r2SCAN predicts that a (105)-oriented surface of W3Mo4 [I4/mmm] has a surface energy of 3.5 J/m2. r2SCAN predicts that a (210)-oriented surface of Mn2Ga5 [P4/mbm] has a surface energy of 1.0 J/m2. r²SCAN+rVV10 predicts that a (221)-oriented surface of ZnSnAsP [Cc] has a surface energy of 0.9 J/m2. r2SCAN gives the (31-2) surface of Y3Zr2N4 [C2/m] a surface energy of 1.3 J/m2. r2SCAN predicts that the (103) surface of defect chalcopyrite HgGa2Se4 [I-4] has a surface energy of 0.5 J/m2. r2SCAN gives the (11-1) surface of SnAsN3 [P21] (remark: may be polar) a surface energy of 1.3 J/m2. r2SCAN gives a (111)-oriented surface of Pr2GeAs [Cmcm] (remark: perhaps lowered by a distortion) a surface energy of 0.8 J/m2. r2SCAN gives a (130)-oriented surface of ZnInAlO4 [Cmcm] a surface energy of 1.4 J/m2. r2SCAN predicts that the (211) surface of YPd3S4 [Pm-3n] has a surface energy of 0.8 J/m2. r2SCAN predicts that a (10-1)-oriented surface of KSbP2S6 [P2_1] has a surface energy of 0.1 J/m2. r2SCAN predicts that a (111)-oriented surface of TaFeAs [Pnma] has a surface energy of 1.3 J/m2. r²SCAN+rVV10 predicts that a (10-12)-oriented surface of Pd25Ge9 [P-3] has a surface energy of 1.8 J/m2. r2SCAN gives a (100)-oriented surface of CdBeSi2N4 [I-4] a surface energy of 2.3 J/m2. r2SCAN predicts that the (031) surface of ScO [Pmmn] has a surface energy of 1.0 J/m2. r2SCAN gives the (001) surface of LiTaO3 [Pnma] a surface energy of 1.0 J/m2. r2SCAN gives the (210) surface of GaAlN2 [Pna21] a surface energy of 2.2 J/m2. r²SCAN+rVV10 predicts that a (11-2)-oriented surface of niobium tetrabromide (NbBr4) [C2/m] (remark: may be polar) has a surface energy of 0.3 J/m2. r2SCAN gives the (2-1-12) surface of BaMg2Cl6 [P-31m] a surface energy of 0.3 J/m2. r²SCAN+rVV10 gives a (10-2)-oriented surface of CsSbSe2 [P2_1/c] a surface energy of 0.3 J/m2. r2SCAN predicts that a (100)-oriented surface of V8Ni [I4/mmm] (no spin) has a surface energy of 2.8 J/m2. r2SCAN predicts that a (11-23)-oriented surface of lithium antimonate (LiSbO3) [R3c] (remark: may be polar) has a surface energy of 1.7 J/m2. r2SCAN predicts that a (001)-oriented surface of ScTi4N4 [I4/m] has a surface energy of 1.6 J/m2. r2SCAN gives a (013)-oriented surface of HfTaB2 [Amm2] a surface energy of 3.1 J/m2. r2SCAN gives a (11-23)-oriented surface of Sr3NiIrO6 [R-3c] (remark: perhaps lowered by a distortion) a surface energy of 1.0 J/m2. r2SCAN gives a (001)-oriented surface of Hf3SnO8 [P1] a surface energy of 1.5 J/m2. r2SCAN gives the (10-11) surface of Li3ScIn4 [R-3m] a surface energy of 0.8 J/m2. r2SCAN predicts that the (112) surface of Nb2NiSi2 [C2/m] (no spin) has a surface energy of 2.3 J/m2. r²SCAN+rVV10 predicts that a (201)-oriented surface of Ag2ZnBr2Cl2 [Pmn2_1] has a surface energy of 0.3 J/m2. r2SCAN predicts that a (100)-oriented surface of Sr5Ta2O10 [P2_1] (remark: perhaps lowered by a distortion) has a surface energy of 0.9 J/m2. r2SCAN gives the (110) surface of Sc2IrIn [Fm-3m] a surface energy of 1.1 J/m2. r²SCAN+U predicts that a (11-23)-oriented surface of Zn2Fe3CrO8 [R-3m] (remark: may be polar) has a surface energy of 1.5 J/m2. PBEsol gives a (01-11)-oriented surface of HgBi2 [P-3m1] a surface energy of 0.3 J/m2.